DFT results

Formula & System & Method & Remark & Bader net charge of the atoms supplied by the gas, at the transition state [e] \\
\hline
bare α-Al2O3(0001) & reaction SiH2(NEt2)2 → SiH2(NEt2)* + NEt2* (dissociative adsorption), cell area 1.37 nm² & r²SCAN+rVV10 & the saddle may be that of another motion; charges from the smooth valence density & 0.04 \\